Computed values

| formula | symmetry | case | functional | result |
|---|---|---|---|---|
| LaNiGe3 | I4mm | - | PBEsol+DMFT at 600 K with a fixed double counting, paramagnetic | paramagnet's gap by DMFT 0.0 eV; mass enhancement by DMFT 1.05; electronic heat capacity coefficient γ by DMFT, per formula unit 2.8 mJ/(mol K²); largest instantaneous local moment along one axis by DMFT 0.98 μB; paramagnet's largest lasting local moment along one axis by DMFT 0.02 μB |
| YZrMnB6 | Pbam | double counting: fixed, kelvin: 600 | PBEsol+DMFT at 600 K with a fixed double counting, paramagnetic | paramagnet's gap by DMFT 0.0 eV; mass enhancement by DMFT 1.20; electronic heat capacity coefficient γ by DMFT, per formula unit 4.0 mJ/(mol K²); paramagnet's largest lasting local moment along one axis by DMFT 0.30 μB; largest instantaneous local moment along one axis by DMFT 1.89 μB |
| LaMnGa3 | Pm-3m | j: 0.82, double counting: fixed, bands: pbesol, kelvin: 600 | PBEsol+DMFT at 600 K with J = 0.82 eV and a fixed double counting, paramagnetic | paramagnet's gap by DMFT 0.0 eV; mass enhancement by DMFT 1.84; electronic heat capacity coefficient γ by DMFT, per formula unit 9.9 mJ/(mol K²); paramagnet's largest lasting local moment along one axis by DMFT 1.04 μB; largest instantaneous local moment along one axis by DMFT 2.24 μB |
| BaRu6O12 | I4/m | double counting: following, bands: r2scan, kelvin: 600 | r2SCAN+DMFT at 600 K, paramagnetic | paramagnet's gap by DMFT 0.0 eV; paramagnet's largest lasting local moment along one axis by DMFT 0.42 μB; largest instantaneous local moment along one axis by DMFT 1.55 μB |